Computed values

TASK gives Ba$_{4}$AsS$_{3}$ (space group Pm$\bar{3}$m, cubic) a density of electronic states g(E) within roughly 0.2 eV on either side of the Fermi level of 0.554 states/eV per atom. WC predicts that Ni3P2 (space group P4/mbm) (at 6 GPa) has a density of electronic states g(E) within roughly 0.2 eV on either side of the Fermi level of 0.259 states/eV per atom. TM gives GeSe (space group P6$_{3}$/mmc, hexagonal) a density of electronic states g(E) within roughly 0.2 eV on either side of the Fermi level of 0.170 states/eV per atom and an average Fermi velocity of 6.167 10⁵ m/s. PBEsol predicts that CoGaGe (space group P4/nmm, tetragonal) (+2.4% biaxial strain parallel to (001), zero out-of-plane strain) has a density of electronic states g(E) within roughly 0.2 eV on either side of the Fermi level of 0.419 states/eV per atom, a near-E$_{F}$ spin polarization of 12.68 %, a largest atomic spin magnetic moment of 0.570 μ_B, a magneto-crystalline anisotropy energy per atom (positive values indicate an easy axis) of 0.027 meV/atom, a magnetocrystalline anisotropy energy density (positive for an easy axis) of 0.295 MJ/m³ and a μ$_{orb}$ of the most magnetic element of 0.032 μ_B. r2SCAN+SOC gives Nb$_{5}$WCo$_{4}$ (space group P4/mmm, tetragonal) a density of electronic states g(E) within roughly 0.2 eV on either side of the Fermi level of 1.048 states/eV per atom. SOGGA gives CdAg$_{3}$ (space group Cmcm, orthorhombic) a density of electronic states g(E) within roughly 0.2 eV on either side of the Fermi level of 0.220 states/eV per atom and an energy per atom referenced to the Pm$\bar{3}$m structure of 12.49 meV/atom. HSE06 gives Y$_{4}$SeO$_{2}$ (space group R$\bar{3}$m, rhombohedral) a density of electronic states g(E) within roughly 0.2 eV on either side of the Fermi level of 0.316 states/eV per atom. MS-PBEl predicts that Ta$_{8}$W (space group I4/mmm, tetragonal) has a density of electronic states g(E) within roughly 0.2 eV on either side of the Fermi level of 1.201 states/eV per atom. PBEsol gives Ca$_{4}$Mn$_{3}$Zn (space group Pmm2, orthorhombic) (under 1.5 GPa pressure) a density of electronic states g(E) within roughly 0.2 eV on either side of the Fermi level of 0.938 states/eV per atom, a near-E$_{F}$ spin polarization of -49.50 % and a largest atomic spin magnetic moment of 3.453 μ_B. r2SCAN predicts that PbGe$_{9}$ (space group I$\bar{4}$m2, tetragonal) (+1% biaxial strain parallel to (100), zero out-of-plane strain) has a density of electronic states g(E) within roughly 0.2 eV on either side of the Fermi level of 0.054 states/eV per atom, a strain energy per atom of 1.926 meV/atom and a mean in-plane stress σ$_{∥}$ (positive = tensile) of 1.428 GPa. PBEsol gives Cr$_{2}$Fe (space group Cmcm, orthorhombic) a density of electronic states g(E) within roughly 0.2 eV on either side of the Fermi level of 1.047 states/eV per atom, a near-E$_{F}$ spin polarization of 27.63 %, a largest atomic spin magnetic moment of 1.771 μ_B and an energy per atom referenced to the Fmmm structure of 45.29 meV/atom. TM gives V$_{2}$Cr$_{2}$C$_{3}$ (space group C2/m, monoclinic) (biaxial ε$_{∥}$ = +1.5%, (001) plane) a density of electronic states g(E) within roughly 0.2 eV on either side of the Fermi level of 0.683 states/eV per atom. AM05 gives LaCdPb (space group P6$_{3}$mc, hexagonal) a density of electronic states g(E) within roughly 0.2 eV on either side of the Fermi level of 0.627 states/eV per atom. r2SCAN+rVV10 gives ScMn$_{2}$Ge$_{4}$ (space group I4/mmm, tetragonal) a density of electronic states g(E) within roughly 0.2 eV on either side of the Fermi level of 0.459 states/eV per atom, a near-E$_{F}$ spin polarization of -19.34 % and a largest atomic spin magnetic moment of 3.549 μ_B. PBEsol gives LiCa$_{2}$RuO$_{6}$ (space group I4/m, tetragonal) a density of electronic states g(E) within roughly 0.2 eV on either side of the Fermi level of 0.450 states/eV per atom, a near-E$_{F}$ spin polarization of 41.54 % and a largest atomic spin magnetic moment of 0.380 μ_B. r2SCAN predicts that Hf$_{2}$Fe$_{3}$Ni$_{4}$ (space group C2/m, monoclinic) has a density of electronic states g(E) within roughly 0.2 eV on either side of the Fermi level of 0.865 states/eV per atom, a near-E$_{F}$ spin polarization of -41.03 % and a largest atomic spin magnetic moment of 2.302 μ_B. TPSS predicts that TiIr (space group P4/mmm, tetragonal) (uniaxial strain ∥ [001]: -2.4%) has a density of electronic states g(E) within roughly 0.2 eV on either side of the Fermi level of 0.992 states/eV per atom, an average Fermi velocity of 4.129 10⁵ m/s and a tension-positive uniaxial stress of -4.654 GPa. PBEsol predicts that La$_{2}$Ni$_{3}$ZnSb$_{4}$ (space group P$\bar{4}$m2, tetragonal) (remark: doubtful: the average over energy may be far from the value at the Fermi level itself, and can even change the other way) has a density of electronic states g(E) within roughly 0.2 eV on either side of the Fermi level of 0.398 states/eV per atom. r2SCAN gives AgCo4Ni3 (space group P3m1) a density of electronic states g(E) within roughly 0.2 eV on either side of the Fermi level of 0.923 states/eV per atom, a near-E$_{F}$ spin polarization of -69.75 %, a shear modulus (VRH average) of 74.04 GPa, a Hill-averaged Young's modulus of 196.5 GPa, an elastic constant C$_{11}$ of 321.0 GPa and an elastic constant C$_{12}$ of 156.9 GPa. LDA gives Nb$_{3}$SbC (space group Cmcm, orthorhombic) a density of electronic states g(E) within roughly 0.2 eV on either side of the Fermi level of 0.579 states/eV per atom. r2SCAN predicts that Mn$_{4}$Pt$_{4}$Ni (space group I4/mmm, tetragonal) (remark: not the ground state) has a density of electronic states g(E) within roughly 0.2 eV on either side of the Fermi level of 0.762 states/eV per atom, a near-E$_{F}$ spin polarization of -2.44 % and a largest atomic spin magnetic moment of 3.749 μ_B. HSE06 gives TiMnPd$_{6}$ (space group P4/mmm, tetragonal) (under 10 GPa pressure) a density of electronic states g(E) within roughly 0.2 eV on either side of the Fermi level of 0.464 states/eV per atom, a near-E$_{F}$ spin polarization of -10.01 %, a shear modulus (VRH average) of 70.40 GPa, a Hill-averaged Young's modulus of 190.3 GPa, an elastic constant C$_{11}$ of 255.6 GPa and an elastic constant C$_{12}$ of 192.9 GPa. AM05 predicts that NbMo3Co3 (space group P-6m2) has a density of electronic states g(E) within roughly 0.2 eV on either side of the Fermi level of 1.001 states/eV per atom. TM predicts that Co$_{3}$PtAl$_{2}$ (space group Cm, monoclinic) has a density of electronic states g(E) within roughly 0.2 eV on either side of the Fermi level of 0.894 states/eV per atom, a near-E$_{F}$ spin polarization of -44.03 % and a largest atomic spin magnetic moment of 1.280 μ_B. PBEsol predicts that Hf$_{3}$Cu (space group P4/mmm, tetragonal) has a density of electronic states g(E) within roughly 0.2 eV on either side of the Fermi level of 0.831 states/eV per atom, an average Fermi velocity of 2.926 10⁵ m/s, a shear modulus (VRH average) of 53.41 GPa, a Hill-averaged Young's modulus of 140.1 GPa, a Hill-averaged Poisson ratio of 0.312 and a polycrystalline longitudinal elastic wave velocity v$_{l}$ of 3.849 km s⁻¹. LDA (VWN) predicts that Zr$_{2}$Te (space group P6$_{3}$/mmc, hexagonal) has a density of electronic states g(E) within roughly 0.2 eV on either side of the Fermi level of 0.478 states/eV per atom. PBEsol gives HfMoNb (space group I4mm, tetragonal) a density of electronic states g(E) within roughly 0.2 eV on either side of the Fermi level of 1.288 states/eV per atom, an average Fermi velocity of 3.323 10⁵ m/s and an energy per atom referenced to the P4/nmm structure of -6.31 meV/atom. HSE03 gives AuGe$_{4}$CdSb$_{4}$ (space group P2, monoclinic) (under 3 GPa pressure) a density of electronic states g(E) within roughly 0.2 eV on either side of the Fermi level of 0.358 states/eV per atom. PBEsol predicts that Fe$_{2}$Co$_{5}$ (space group R$\bar{3}$m, rhombohedral) has a density of electronic states g(E) within roughly 0.2 eV on either side of the Fermi level of 1.294 states/eV per atom, a near-E$_{F}$ spin polarization of -28.13 % and a largest atomic spin magnetic moment of 1.859 μ_B. TASK gives Mo$_{5}$Cr$_{3}$ (space group Cmmm, orthorhombic) a density of electronic states g(E) within roughly 0.2 eV on either side of the Fermi level of 0.558 states/eV per atom. r2SCAN+D3(BJ) predicts that As$_{4}$Te$_{3}$ (space group R$\bar{3}$m, rhombohedral) has a density of electronic states g(E) within roughly 0.2 eV on either side of the Fermi level of 0.082 states/eV per atom. MS-B86bl gives Y2AsSb (space group P4/mmm) a density of electronic states g(E) within roughly 0.2 eV on either side of the Fermi level of 0.100 states/eV per atom.